First-principles data

Crystal	System	Functional	Mean In–host bond distance at a ninth-layer site [angstrom]
clean Si(001)-(2×1) under −3.0% biaxial strain	neutral In atom on Si's site, 2.22 nm² cell	r2SCAN+rVV10	2.50